First-principles data

A (121)-oriented surface of perovskite cerium(III) vanadium(III) oxide (Pnma) was studied in r²SCAN, where its surface energy equals 1.31 J/m². A (10-12)-oriented surface of trigonal BiCrTeO6 (P-31c) was studied in r²SCAN, where its surface energy equals 0.94 J/m². A (131)-oriented surface of orthorhombic Dy4HgS2 (Cmcm) was studied in r²SCAN, where its surface energy equals 1.05 J/m². Within r²SCAN, a (001)-oriented surface of tetragonal ScPd15Pb4 (P4/mmm) is found to have a surface energy of 1.28 J/m². The (111) surface of orthorhombic Mn2B (Fddd) was studied in r²SCAN, where its surface energy equals 2.70 J/m². Within r²SCAN, a (310)-oriented surface of orthorhombic W3O8 (Cmmm) is found to have a surface energy of 0.75 J/m². Within r²SCAN, a (103)-oriented surface of tetragonal calcium nickel nitride (P42/mmc) (NSP calculation) is found to have a surface energy of 1.54 J/m². A (0001)-oriented surface of trigonal BiRu2O6 (P-31m) was studied in r²SCAN, where its surface energy equals 0.66 J/m². Within r²SCAN, a (10-1)-oriented surface of monoclinic Bi3AlSb2O11 (Pc) is found to have a surface energy of 1.05 J/m². Within r2SCAN+rVV10, a (201)-oriented surface of orthorhombic YVO3 (Pnma) (remark: may be polar) is found to have a surface energy of 1.83 J/m². A (131)-oriented surface of orthorhombic PrNiHg (Cmcm) (NSP calculation) was studied in r²SCAN, where its surface energy equals 0.94 J/m². Within r²SCAN, a (001)-oriented surface of monoclinic Ca4Ni2RhC5 (C2/m) (NSP calculation) is found to have a surface energy of 0.78 J/m². The (20-21) surface of Pr2IrSi3 (P6/mmm) was studied in r²SCAN, where its surface energy equals 1.29 J/m². Within r2SCAN+rVV10, a (103)-oriented surface of cadmium silicon diphosphide chalcopyrite is found to have a surface energy of 1.08 J/m². Within r²SCAN, a (10-10)-oriented surface of rhombohedral Fe5Ni2 (R-3m) is found to have a surface energy of 2.45 J/m². A (112)-oriented surface of orthorhombic MoIrSi (Pnma) was studied in r²SCAN, where its surface energy equals 2.39 J/m². The (013) surface of Th2Si3 (Imm2) was studied in r²SCAN, where its surface energy equals 1.09 J/m². The (114) surface of D023 MnPd3 (I4/mmm) was studied in r²SCAN, where its surface energy equals 1.51 J/m². A (001)-oriented surface of tetragonal ordered Zr0.75Ti0.25O2 (I-42m) was studied in r²SCAN, where its surface energy equals 1.29 J/m². Within r²SCAN, a (111)-oriented surface of monoclinic ditungsten trinitride (Cm) is found to have a surface energy of 2.31 J/m². Within r2SCAN+rVV10, a (101)-oriented surface of monoclinic BaSrSiO4 (P21/m) is found to have a surface energy of 0.77 J/m². A (112)-oriented surface of orthorhombic Sc2Ni2Si3 (Cmcm) (NSP calculation) was studied in r²SCAN, where its surface energy equals 1.54 J/m². Within r²SCAN, a (212)-oriented surface of orthorhombic Ni2GeP (Pbcm) (NSP calculation) is found to have a surface energy of 1.33 J/m². The (31-1) surface of PdP2 (C2/c) was studied in r²SCAN, where its surface energy equals 1.27 J/m². Within r2SCAN+rVV10, a (211)-oriented surface of cubic Sr3PN (Pm-3m) (remark: perhaps lowered by a distortion) is found to have a surface energy of 0.83 J/m². Within r²SCAN, the (01-12) surface of Li6CuGa2 (R-3m) is found to have a surface energy of 0.68 J/m². Within r²SCAN, a (331)-oriented surface of cubic KBaP (F-43m) (remark: may be polar) is found to have a surface energy of 0.41 J/m². Within r²SCAN, a (112)-oriented surface of tetragonal potassium metaperiodate (I41/a) is found to have a surface energy of 0.23 J/m². Within r²SCAN, a (21-30)-oriented surface of hexagonal PrFeCo4 (P-6m2) is found to have a surface energy of 1.86 J/m². A (101)-oriented surface of FeB-type LaCu was studied in r²SCAN, where its surface energy equals 0.91 J/m². A (110)-oriented surface of tetragonal Li2SrSnTe4 (I-42m) was studied in r2SCAN+rVV10, where its surface energy equals 0.41 J/m². A (031)-oriented surface of orthorhombic Y3Cu9Al2 (Immm) was studied in r²SCAN, where its surface energy equals 1.49 J/m².